half-Heusler NaZnAs: calculated and measured properties

Lattice constant a. Experiment gives 5.912 Å (cubic fluorite-like). Calculations give 6.253 Å with r2SCAN.